Crystal; Space group; System; Functional; Remark; Result
TaNbPd(100) slab; #129; 6.5 Å slab; r2SCAN+SOC; -; density of states within about 0.2 eV of the Fermi level 1.121 states/eV per atom
ScIr2In; P4/mmm; -; r²SCAN; -; density of states within about 0.4 eV of the Fermi level 0.212 states/eV per atom
IrAl3; P63/mmc; -; HSE06; -; theoretical band gap 0.00 eV
Ge2BiSbSe5; #8; neutral Sb vacancy defect, 36-atom supercell; r²SCAN; -; "theoretical widest gap near the Fermi level 0.335 eV; theoretical gap between filled and empty levels 0.000 eV"
NaGeSb; #186; -; PBEsol; -; "shear modulus (Hill average) 17.16 GPa; Young's modulus (Hill average) 43.18 GPa; elastic constant C11 68.18 GPa; elastic constant C12 18.63 GPa; elastic constant C13 17.40 GPa; elastic constant C33 36.39 GPa"
Hf2Si; #140; Si-site Be, on 1 of 8 sublattice sites; r²SCAN; -; substitution energy 2.09 eV
V2Ru5Ir; Amm2; -; LDA; -; density of states within about 0.4 eV of the Fermi level 1.127 states/eV per atom
Cr2SbTe6(11-20) slab; #162; 3.5 Å slab; HSE06; not the ground state; theoretical band gap 0.00 eV
Ti9In2Pd16; #12; well-separated dopants; r²SCAN; -; "density of states within about 0.4 eV of the Fermi level 0.462 states/eV per atom; interaction energy of the pair (negative for attraction) 0.128 eV"
Cs2PtH4(100) slab; #136; 15.2 Å slab; HSE06; -; theoretical band gap 3.97 eV
IrNiSn4; P4/mmm; (101) surface, 3.6 Å film; PBEsol+DMFT; -; "largest lasting moment of a d shell in the paramagnet 0.049 μB; largest instantaneous moment of a d shell 0.970 μB; mass enhancement of the quasiparticles 1.077"
Ba2SnBi2(100) slab; #127; 21.0 Å slab; LDA; -; work function 3.15 eV
IrAu2Zn5; #139; -; PBEsol; -; "elastic constant C33 186.6 GPa; elastic constant C44 75.61 GPa; Poisson's ratio (Hill average) 0.358; longitudinal speed of sound in a polycrystal 4.103 km/s; transverse speed of sound in a polycrystal 1.931 km/s; elastic Debye temperature 265.9 K"
FeZnSnO4; #74; -; r²SCAN; -; "density of states within about 0.4 eV of the Fermi level 0.171 states/eV per atom; spin polarisation near the Fermi level -89.63 %; largest spin moment on one atom 3.595 μB"
Ba2ZnNAs; P21/m; (010) surface, 8.3 Å film; BEEF-vdW; -; electron affinity 2.54 eV
InCuGa2O4; #12; neutral Cu vacancy defect, 32-site supercell, all Δμ = 0 relative to the elemental phases; TM; doubtful: it includes the strain energy of another functional's geometry; formation energy 0.33 eV
CoNi; #141; Co-site Pt, on 1 of 16 sublattice sites; SevenNet-0 (machine-learned potential); -; substitution energy -0.26 eV
Sc4RuPd3(110) slab; #123; 11.3 Å slab; SevenNet-0 (machine-learned potential); -; surface energy 1.07 J/m²
K2PdF3Cl; Amm2; In substituting for Pd, 1 in 4; PBEsol; -; substitution energy -1.87 eV
CoGa2; Cmcm; (001) surface, 6.9 Å film; r²SCAN; -; "mean distance to the nearest neighbour 2.361 Å; distance between the film's outermost nuclei 5.164 Å; shortest distance between two atoms 2.311 Å"
Ta3Nb4Mn(110) slab; #123; 11.3 Å slab; PBEsol; -; density of states within about 0.2 eV of the Fermi level 1.149 states/eV per atom
PtCuZn3(001) slab; #15; 4.3 Å slab; HISS; doubtful: it includes the strain energy of another functional's geometry; surface energy 1.11 J/m²
HfCo6Zn5; -; (010) film, about 12 Å thick ({110} on the underlying cubic axes), with In for the outermost Zn; PBEsol; doubtful; net magnetic moment 0.04 μB per atom
ThCrS3; #62; -; SevenNet-0 (machine-learned potential); not the ground state; volume 20.8 Å³ per atom